First-principles data

An ordered monolayer of the amine C6H7N (R-NH2 → RNH2*, R = phenyl) on uncoated wurtzite-phase ZnO (101̄0) was studied in r2SCAN+rVV10 on rev-vdW-DF2 geometries (remark: not checked against measurements; a small difference, which magnifies errors), where its reaction energy ΔE_r per molecule inserted into the monolayer (from 2.39 to 2.98 molecules/nm², negative if downhill) equals -1.6 eV and its reaction energy ΔE_r per molecule inserted into the monolayer (from 2.98 to 3.98 molecules/nm², negative if downhill) equals -1.4 eV.
Within optB88-vdW on rev-vdW-DF2 geometries, an ordered monolayer of the carboxylic acid C13H23F3O2 (R-COOH → RCOO* + H*, R = 12,12,12-trifluorododecyl, H* on a surface anion) on bare monoclinic ZrO2(-111) (remark: not checked against measurements; a small difference, which magnifies errors) is found to have a reaction energy ΔE_r per molecule inserted into the monolayer (from 2.25 to 4.51 molecules/nm², negative if downhill) of -2.6 eV.
Within BEEF-vdW on rev-vdW-DF2 geometries, an ordered monolayer of the alcohol C18H38O (R-OH → RO* + H*, R = octadecyl, H* on a surface anion) on bare (11̄02) surface of α-Al₂O₃ (remark: not checked against measurements; a small difference, which magnifies errors) is found to have a reaction energy ΔE_r per molecule inserted into the monolayer (from 2.74 to 4.11 molecules/nm², negative if downhill) of -2.5 eV.
Within BEEF-vdW on rev-vdW-DF2 geometries, an ordered monolayer of the carboxylic acid C12H24O2 (R-COOH → RCOO* + H*, R = undecyl, H* on a surface anion) on clean (101̄0) facet of GaN (remark: not checked against measurements; a small difference, which magnifies errors) is found to have a reaction energy ΔE_r per molecule inserted into the monolayer (from 2.43 to 3.04 molecules/nm², negative if downhill) of -4.4 eV and a reaction energy ΔE_r per molecule inserted into the monolayer (from 3.04 to 4.06 molecules/nm², negative if downhill) of -2.6 eV.
Within optB88-vdW on rev-vdW-DF2 geometries, an ordered monolayer of the thiol C4H10S (R-SH → RS* + ½ H2, R = butyl) on pristine Cu(110) (remark: not checked against measurements; without the metal adatoms that real thiolates bind; a thicker slab binds a little more weakly; a small difference, which magnifies errors) is found to have a reaction energy ΔE_r per molecule inserted into the monolayer (from 3.72 to 4.46 molecules/nm², negative if downhill) of -2.6 eV and a reaction energy ΔE_r per molecule inserted into the monolayer (from 4.46 to 5.58 molecules/nm², negative if downhill) of -1.8 eV.
An ordered monolayer of the amine C4H11N (R-NH2 → RNH2*, R = butyl) on pristine Ru(101̄0) was studied in r2SCAN+rVV10 on rev-vdW-DF2 geometries (remark: not checked against measurements; a small difference, which magnifies errors), where its reaction energy ΔE_r per molecule inserted into the monolayer (from 3.49 to 4.36 molecules/nm², negative if downhill) equals -1.2 eV.
An ordered monolayer of the silanetriol C8H20O3Si (O-H* + R-Si(OH)3 → O-Si(OH)2R* + H2O, R = octyl) on hydroxylated rutile SnO2(110), with 4.7 terminal OH and 4.7 bridging OH per nm² was studied in r2SCAN+rVV10 on rev-vdW-DF2 geometries (remark: not checked against measurements; sensitive to the slab's thickness; the silanes aren't cross-linked; a small difference, which magnifies errors), where its reaction energy ΔE_r per molecule inserted into the monolayer (from 3.11 to 4.66 molecules/nm², negative if downhill) equals -0.4 eV.